{"formula": "Pb2SSe2Te", "sg": "P3m1", "xc": "DFT-HSE06", "density of states within about 0.2 eV of the Fermi level [states/eV per atom]": 0.124}